We ran r²SCAN + spin-orbit coupling on holes in D024 HfPt3 (P63/mmc) (remark: The undoped crystal's own electrons and holes change the coefficient by 10 μV/K or more up to 10²⁰ per cm³ at 300 K, up to 10²¹ at 600 K and up to 10²¹ at 900 K, and the second set's often at heavier doping and lower temperature too. Those values, of which some even have their sign reversed, hang on the overlap, and on giving electrons and holes the same relaxation time. HSE06 gives these bands no gap) and found that its Seebeck coefficient at 600 K and a carrier concentration of 1e+18 cm⁻³ is -10 μV K⁻¹, its Seebeck coefficient at 600 K and a carrier concentration of 1e+19 cm⁻³ is -10 μV K⁻¹, its Seebeck coefficient at 600 K and a carrier concentration of 1e+20 cm⁻³ is -8 μV K⁻¹ and its Seebeck coefficient at 600 K and a carrier concentration of 1e+21 cm⁻³ is 31 μV K⁻¹.

We ran HSE06 + spin-orbit coupling on conduction electrons in BiCdO$_2$Cl (#11) and found that its Seebeck coefficient at 600 K and a carrier concentration of 1e+18 cm⁻³ is -605 μV K⁻¹, its Seebeck coefficient at 600 K and a carrier concentration of 1e+19 cm⁻³ is -408 μV K⁻¹, its Seebeck coefficient at 600 K and a carrier concentration of 1e+20 cm⁻³ is -224 μV K⁻¹ and its Seebeck coefficient at 600 K and a carrier concentration of 1e+21 cm⁻³ is -92 μV K⁻¹.

When conduction electrons in Sr$_4$OF$_6$ (#137) is calculated with r²SCAN + spin-orbit coupling, the Seebeck coefficient at 600 K and a carrier concentration of 1e+18 cm⁻³ is -508 μV K⁻¹, the Seebeck coefficient at 600 K and a carrier concentration of 1e+19 cm⁻³ is -312 μV K⁻¹ and the Seebeck coefficient at 600 K and a carrier concentration of 1e+20 cm⁻³ is -135 μV K⁻¹.

We ran r²SCAN + spin-orbit coupling on conduction electrons in Cu$_3$AsSeS$_3$ (#8) (remark: The undoped crystal's own electrons and holes change the coefficient by 10 μV/K or more up to 10²⁰ per cm³ at 300 K, up to 10²⁰ at 600 K and up to 10²¹ at 900 K, and the second set's often at heavier doping and lower temperature too. Those values, of which some even have their sign reversed, hang on the overlap, and on giving electrons and holes the same relaxation time. r2SCAN can close a real gap. HSE06 gives these bands a gap of 0.39 eV) and found that its Seebeck coefficient at 600 K and a carrier concentration of 1e+18 cm⁻³ is 45 μV K⁻¹, its Seebeck coefficient at 600 K and a carrier concentration of 1e+19 cm⁻³ is 43 μV K⁻¹, its Seebeck coefficient at 600 K and a carrier concentration of 1e+20 cm⁻³ is 21 μV K⁻¹ and its Seebeck coefficient at 600 K and a carrier concentration of 1e+21 cm⁻³ is -57 μV K⁻¹.

We ran HSE06 + spin-orbit coupling on conduction electrons in V$_2$Te$_2$O$_9$ (#43) (remark: The electrons are so heavy that they may hop rather than move in bands, which the calculation assumes) and found that its Seebeck coefficient at 600 K and a carrier concentration of 1e+18 cm⁻³ is -785 μV K⁻¹, its Seebeck coefficient at 600 K and a carrier concentration of 1e+19 cm⁻³ is -587 μV K⁻¹, its Seebeck coefficient at 600 K and a carrier concentration of 1e+20 cm⁻³ is -388 μV K⁻¹ and its Seebeck coefficient at 600 K and a carrier concentration of 1e+21 cm⁻³ is -191 μV K⁻¹.

We ran r²SCAN + spin-orbit coupling on holes in CaSc2Te4 (P2/m) (remark: The undoped crystal's own electrons and holes change the coefficient by 10 μV/K or more up to 10¹⁸ per cm³ at 300 K, up to 10¹⁹ at 600 K and up to 10²⁰ at 900 K, and the second set's often at heavier doping and lower temperature too. Those values hang on the gap, and on giving electrons and holes the same relaxation time. r2SCAN usually makes a gap too narrow. HSE06 gives these bands a gap of 0.54 eV) and found that its Seebeck coefficient at 600 K and a carrier concentration of 1e+18 cm⁻³ is 59 μV K⁻¹, its Seebeck coefficient at 600 K and a carrier concentration of 1e+19 cm⁻³ is 191 μV K⁻¹ and its Seebeck coefficient at 600 K and a carrier concentration of 1e+20 cm⁻³ is 117 μV K⁻¹.

We ran r²SCAN + spin-orbit coupling on conduction electrons in Ca$_4$SbAsO (#107) and found that its Seebeck coefficient at 600 K and a carrier concentration of 1e+18 cm⁻³ is -455 μV K⁻¹, its Seebeck coefficient at 600 K and a carrier concentration of 1e+19 cm⁻³ is -262 μV K⁻¹ and its Seebeck coefficient at 600 K and a carrier concentration of 1e+20 cm⁻³ is -105 μV K⁻¹.

We ran HSE06 + spin-orbit coupling on positive charge carriers (holes) in Bi$_2$S$_3$ (#166) and found that its Seebeck coefficient at 600 K and a carrier concentration of 1e+18 cm⁻³ is 632 μV K⁻¹, its Seebeck coefficient at 600 K and a carrier concentration of 1e+19 cm⁻³ is 458 μV K⁻¹, its Seebeck coefficient at 600 K and a carrier concentration of 1e+20 cm⁻³ is 281 μV K⁻¹ and its Seebeck coefficient at 600 K and a carrier concentration of 1e+21 cm⁻³ is 128 μV K⁻¹.

We ran r²SCAN + spin-orbit coupling on positive charge carriers (holes) in Zr$_3$Ni$_4$Sb$_2$As$_2$ (#121) (remark: The undoped crystal's own electrons and holes change the coefficient by 10 μV/K or more up to 10¹⁸ per cm³ at 600 K and up to 10²⁰ at 900 K, and the second set's often at heavier doping and lower temperature too. Those values, of which some even have their sign reversed, hang on the gap, and on giving electrons and holes the same relaxation time. r2SCAN usually makes a gap too narrow. HSE06 gives these bands a gap of 0.75 eV) and found that its Seebeck coefficient at 600 K and a carrier concentration of 1e+18 cm⁻³ is 434 μV K⁻¹, its Seebeck coefficient at 600 K and a carrier concentration of 1e+19 cm⁻³ is 496 μV K⁻¹, its Seebeck coefficient at 600 K and a carrier concentration of 1e+20 cm⁻³ is 305 μV K⁻¹ and its Seebeck coefficient at 600 K and a carrier concentration of 1e+21 cm⁻³ is 128 μV K⁻¹.

We ran r²SCAN + spin-orbit coupling on positive charge carriers (holes) in YZrF$_7$ (#4) (remark: The holes are so heavy that they may hop rather than move in bands, which the calculation assumes) and found that its Seebeck coefficient at 600 K and a carrier concentration of 1e+18 cm⁻³ is 800 μV K⁻¹, its Seebeck coefficient at 600 K and a carrier concentration of 1e+19 cm⁻³ is 602 μV K⁻¹, its Seebeck coefficient at 600 K and a carrier concentration of 1e+20 cm⁻³ is 403 μV K⁻¹ and its Seebeck coefficient at 600 K and a carrier concentration of 1e+21 cm⁻³ is 202 μV K⁻¹.

When holes in TlPd3O4 (Fm-3m) is calculated with r²SCAN + spin-orbit coupling (remark: The undoped crystal's own electrons and holes change the coefficient by 10 μV/K or more up to 10¹⁸ per cm³ at 900 K, and the second set's often at heavier doping and lower temperature too. Those values hang on the gap, and on giving electrons and holes the same relaxation time. r2SCAN usually makes a gap too narrow. HSE06 gives these bands a gap of 1.96 eV), the Seebeck coefficient at 600 K and a carrier concentration of 1e+18 cm⁻³ is 704 μV K⁻¹, the Seebeck coefficient at 600 K and a carrier concentration of 1e+19 cm⁻³ is 506 μV K⁻¹, the Seebeck coefficient at 600 K and a carrier concentration of 1e+20 cm⁻³ is 310 μV K⁻¹ and the Seebeck coefficient at 600 K and a carrier concentration of 1e+21 cm⁻³ is 130 μV K⁻¹.

We ran r²SCAN + spin-orbit coupling on holes in InSb2S4Cl (C2/m) and found that its Seebeck coefficient at 600 K and a carrier concentration of 1e+18 cm⁻³ is 700 μV K⁻¹, its Seebeck coefficient at 600 K and a carrier concentration of 1e+19 cm⁻³ is 502 μV K⁻¹, its Seebeck coefficient at 600 K and a carrier concentration of 1e+20 cm⁻³ is 308 μV K⁻¹ and its Seebeck coefficient at 600 K and a carrier concentration of 1e+21 cm⁻³ is 142 μV K⁻¹.

When conduction electrons in Ta$_2$Pt$_3$S$_8$ (#55) is calculated with r²SCAN + spin-orbit coupling (remark: The undoped crystal's own electrons and holes change the coefficient by 10 μV/K or more up to 10¹⁹ per cm³ at 900 K, and the second set's often at heavier doping and lower temperature too. Those values hang on the gap, and on giving electrons and holes the same relaxation time. r2SCAN usually makes a gap too narrow. HSE06 gives these bands a gap of 1.15 eV), the Seebeck coefficient at 600 K and a carrier concentration of 1e+18 cm⁻³ is -616 μV K⁻¹, the Seebeck coefficient at 600 K and a carrier concentration of 1e+19 cm⁻³ is -422 μV K⁻¹, the Seebeck coefficient at 600 K and a carrier concentration of 1e+20 cm⁻³ is -230 μV K⁻¹ and the Seebeck coefficient at 600 K and a carrier concentration of 1e+21 cm⁻³ is -59 μV K⁻¹.

When positive charge carriers (holes) in BaInAsO (#26) is calculated with r²SCAN + spin-orbit coupling (remark: The undoped crystal's own electrons and holes change the coefficient by 10 μV/K or more up to 10¹⁸ per cm³ at 600 K and up to 10¹⁹ at 900 K, and the second set's often at heavier doping and lower temperature too. Those values hang on the gap, and on giving electrons and holes the same relaxation time. r2SCAN usually makes a gap too narrow. HSE06 gives these bands a gap of 1.08 eV), the Seebeck coefficient at 600 K and a carrier concentration of 1e+18 cm⁻³ is 588 μV K⁻¹, the Seebeck coefficient at 600 K and a carrier concentration of 1e+19 cm⁻³ is 404 μV K⁻¹, the Seebeck coefficient at 600 K and a carrier concentration of 1e+20 cm⁻³ is 214 μV K⁻¹ and the Seebeck coefficient at 600 K and a carrier concentration of 1e+21 cm⁻³ is 62 μV K⁻¹.

We ran r²SCAN + spin-orbit coupling on conduction electrons in In$_2$SnTe (#122) (remark: The undoped crystal's own electrons and holes change the coefficient by 10 μV/K or more up to 10¹⁸ per cm³ at 600 K and up to 10¹⁹ at 900 K, and the second set's often at heavier doping and lower temperature too. Those values hang on the gap, and on giving electrons and holes the same relaxation time. r2SCAN usually makes a gap too narrow. HSE06 gives these bands a gap of 0.19 eV) and found that its Seebeck coefficient at 600 K and a carrier concentration of 1e+18 cm⁻³ is -81 μV K⁻¹ and its Seebeck coefficient at 600 K and a carrier concentration of 1e+19 cm⁻³ is -73 μV K⁻¹.

We ran r²SCAN + spin-orbit coupling on conduction electrons in BaGe$_6$N$_8$ (#44) and found that its Seebeck coefficient at 600 K and a carrier concentration of 1e+18 cm⁻³ is -662 μV K⁻¹, its Seebeck coefficient at 600 K and a carrier concentration of 1e+19 cm⁻³ is -464 μV K⁻¹, its Seebeck coefficient at 600 K and a carrier concentration of 1e+20 cm⁻³ is -270 μV K⁻¹ and its Seebeck coefficient at 600 K and a carrier concentration of 1e+21 cm⁻³ is -101 μV K⁻¹.

When holes in Bi3O3S (R-3) is calculated with HSE06 + spin-orbit coupling, the Seebeck coefficient at 600 K and a carrier concentration of 1e+18 cm⁻³ is -1 μV K⁻¹, the Seebeck coefficient at 600 K and a carrier concentration of 1e+19 cm⁻³ is -1 μV K⁻¹, the Seebeck coefficient at 600 K and a carrier concentration of 1e+20 cm⁻³ is 1 μV K⁻¹ and the Seebeck coefficient at 600 K and a carrier concentration of 1e+21 cm⁻³ is 19 μV K⁻¹.

When conduction electrons in Cs$_2$Te$_5$ (#63) is calculated with HSE06 + spin-orbit coupling, the Seebeck coefficient at 600 K and a carrier concentration of 1e+18 cm⁻³ is -562 μV K⁻¹, the Seebeck coefficient at 600 K and a carrier concentration of 1e+19 cm⁻³ is -365 μV K⁻¹, the Seebeck coefficient at 600 K and a carrier concentration of 1e+20 cm⁻³ is -185 μV K⁻¹ and the Seebeck coefficient at 600 K and a carrier concentration of 1e+21 cm⁻³ is -65 μV K⁻¹.

When electrons in Cs2SrV4O12 (P4/mmm) is calculated with r²SCAN + spin-orbit coupling, the Seebeck coefficient at 600 K and a carrier concentration of 1e+18 cm⁻³ is -724 μV K⁻¹, the Seebeck coefficient at 600 K and a carrier concentration of 1e+19 cm⁻³ is -526 μV K⁻¹, the Seebeck coefficient at 600 K and a carrier concentration of 1e+20 cm⁻³ is -331 μV K⁻¹ and the Seebeck coefficient at 600 K and a carrier concentration of 1e+21 cm⁻³ is -152 μV K⁻¹.

When positive charge carriers (holes) in SrAgTeF (#129) is calculated with r²SCAN + spin-orbit coupling, the Seebeck coefficient at 600 K and a carrier concentration of 1e+18 cm⁻³ is 580 μV K⁻¹, the Seebeck coefficient at 600 K and a carrier concentration of 1e+19 cm⁻³ is 382 μV K⁻¹, the Seebeck coefficient at 600 K and a carrier concentration of 1e+20 cm⁻³ is 196 μV K⁻¹ and the Seebeck coefficient at 600 K and a carrier concentration of 1e+21 cm⁻³ is 86 μV K⁻¹.

We ran HSE06 + spin-orbit coupling on positive charge carriers (holes) in MgCd$_2$O$_3$ (#9) and found that its Seebeck coefficient at 600 K and a carrier concentration of 1e+18 cm⁻³ is 794 μV K⁻¹, its Seebeck coefficient at 600 K and a carrier concentration of 1e+19 cm⁻³ is 596 μV K⁻¹, its Seebeck coefficient at 600 K and a carrier concentration of 1e+20 cm⁻³ is 399 μV K⁻¹ and its Seebeck coefficient at 600 K and a carrier concentration of 1e+21 cm⁻³ is 214 μV K⁻¹.

We ran r²SCAN + spin-orbit coupling on positive charge carriers (holes) in BaSrCaSeO$_6$ (#216) and found that its Seebeck coefficient at 600 K and a carrier concentration of 1e+18 cm⁻³ is 825 μV K⁻¹, its Seebeck coefficient at 600 K and a carrier concentration of 1e+19 cm⁻³ is 627 μV K⁻¹, its Seebeck coefficient at 600 K and a carrier concentration of 1e+20 cm⁻³ is 428 μV K⁻¹ and its Seebeck coefficient at 600 K and a carrier concentration of 1e+21 cm⁻³ is 232 μV K⁻¹.

When conduction electrons in AgCuHgGeS$_4$ (#82) is calculated with r²SCAN + spin-orbit coupling (remark: The undoped crystal's own electrons and holes change the coefficient by 10 μV/K or more up to 10¹⁸ per cm³ at 600 K and up to 10¹⁹ at 900 K, and the second set's often at heavier doping and lower temperature too. Those values hang on the gap, and on giving electrons and holes the same relaxation time. r2SCAN usually makes a gap too narrow. HSE06 gives these bands a gap of 1.03 eV), the Seebeck coefficient at 600 K and a carrier concentration of 1e+18 cm⁻³ is -184 μV K⁻¹, the Seebeck coefficient at 600 K and a carrier concentration of 1e+19 cm⁻³ is -132 μV K⁻¹ and the Seebeck coefficient at 600 K and a carrier concentration of 1e+20 cm⁻³ is -61 μV K⁻¹.

When electrons in SrWON2 (P1) is calculated with r²SCAN + spin-orbit coupling (remark: The undoped crystal's own electrons and holes change the coefficient by 10 μV/K or more up to 10¹⁹ per cm³ at 900 K, and the second set's often at heavier doping and lower temperature too. Those values hang on the gap, and on giving electrons and holes the same relaxation time. r2SCAN usually makes a gap too narrow. HSE06 gives these bands a gap of 1.41 eV), the Seebeck coefficient at 600 K and a carrier concentration of 1e+18 cm⁻³ is -623 μV K⁻¹, the Seebeck coefficient at 600 K and a carrier concentration of 1e+19 cm⁻³ is -428 μV K⁻¹, the Seebeck coefficient at 600 K and a carrier concentration of 1e+20 cm⁻³ is -234 μV K⁻¹ and the Seebeck coefficient at 600 K and a carrier concentration of 1e+21 cm⁻³ is -61 μV K⁻¹.

When positive charge carriers (holes) in Suzuki phase Li$_6$MgBr$_8$ is calculated with r²SCAN + spin-orbit coupling, the Seebeck coefficient at 600 K and a carrier concentration of 1e+18 cm⁻³ is 745 μV K⁻¹, the Seebeck coefficient at 600 K and a carrier concentration of 1e+19 cm⁻³ is 547 μV K⁻¹, the Seebeck coefficient at 600 K and a carrier concentration of 1e+20 cm⁻³ is 349 μV K⁻¹ and the Seebeck coefficient at 600 K and a carrier concentration of 1e+21 cm⁻³ is 161 μV K⁻¹.

When conduction electrons in InNbO$_4$ (#30) is calculated with HSE06 + spin-orbit coupling, the Seebeck coefficient at 600 K and a carrier concentration of 1e+18 cm⁻³ is -802 μV K⁻¹, the Seebeck coefficient at 600 K and a carrier concentration of 1e+19 cm⁻³ is -603 μV K⁻¹, the Seebeck coefficient at 600 K and a carrier concentration of 1e+20 cm⁻³ is -405 μV K⁻¹ and the Seebeck coefficient at 600 K and a carrier concentration of 1e+21 cm⁻³ is -209 μV K⁻¹.

We ran HSE06 + spin-orbit coupling on positive charge carriers (holes) in HfCuGe (#139) and found that its Seebeck coefficient at 600 K and a carrier concentration of 1e+18 cm⁻³ is -3 μV K⁻¹, its Seebeck coefficient at 600 K and a carrier concentration of 1e+19 cm⁻³ is -3 μV K⁻¹, its Seebeck coefficient at 600 K and a carrier concentration of 1e+20 cm⁻³ is -3 μV K⁻¹ and its Seebeck coefficient at 600 K and a carrier concentration of 1e+21 cm⁻³ is -4 μV K⁻¹.

We ran HSE06 + spin-orbit coupling on conduction electrons in eulytite (Bi$_4$Si$_3$O$_{12}$) and found that its Seebeck coefficient at 600 K and a carrier concentration of 1e+18 cm⁻³ is -756 μV K⁻¹, its Seebeck coefficient at 600 K and a carrier concentration of 1e+19 cm⁻³ is -558 μV K⁻¹, its Seebeck coefficient at 600 K and a carrier concentration of 1e+20 cm⁻³ is -360 μV K⁻¹ and its Seebeck coefficient at 600 K and a carrier concentration of 1e+21 cm⁻³ is -160 μV K⁻¹.

We ran HSE06 + spin-orbit coupling on conduction electrons in litharge (PbO) and found that its Seebeck coefficient at 600 K and a carrier concentration of 1e+18 cm⁻³ is -508 μV K⁻¹, its Seebeck coefficient at 600 K and a carrier concentration of 1e+19 cm⁻³ is -312 μV K⁻¹ and its Seebeck coefficient at 600 K and a carrier concentration of 1e+20 cm⁻³ is -134 μV K⁻¹.

When conduction electrons in Na$_3$Ir(NO$_2$)$_6$ (#166) is calculated with HSE06 + spin-orbit coupling (remark: The electrons are so heavy that they may hop rather than move in bands, which the calculation assumes), the Seebeck coefficient at 600 K and a carrier concentration of 1e+18 cm⁻³ is -805 μV K⁻¹, the Seebeck coefficient at 600 K and a carrier concentration of 1e+19 cm⁻³ is -607 μV K⁻¹, the Seebeck coefficient at 600 K and a carrier concentration of 1e+20 cm⁻³ is -408 μV K⁻¹ and the Seebeck coefficient at 600 K and a carrier concentration of 1e+21 cm⁻³ is -205 μV K⁻¹.

We ran HSE06 + spin-orbit coupling on positive charge carriers (holes) in chalcopyrite BeSiAs$_2$ (#122) and found that its Seebeck coefficient at 600 K and a carrier concentration of 1e+18 cm⁻³ is 560 μV K⁻¹, its Seebeck coefficient at 600 K and a carrier concentration of 1e+19 cm⁻³ is 364 μV K⁻¹, its Seebeck coefficient at 600 K and a carrier concentration of 1e+20 cm⁻³ is 188 μV K⁻¹ and its Seebeck coefficient at 600 K and a carrier concentration of 1e+21 cm⁻³ is 72 μV K⁻¹.

We ran HSE06 + spin-orbit coupling on positive charge carriers (holes) in BiTaO$_4$ (#88) and found that its Seebeck coefficient at 600 K and a carrier concentration of 1e+18 cm⁻³ is 742 μV K⁻¹, its Seebeck coefficient at 600 K and a carrier concentration of 1e+19 cm⁻³ is 544 μV K⁻¹, its Seebeck coefficient at 600 K and a carrier concentration of 1e+20 cm⁻³ is 346 μV K⁻¹ and its Seebeck coefficient at 600 K and a carrier concentration of 1e+21 cm⁻³ is 156 μV K⁻¹.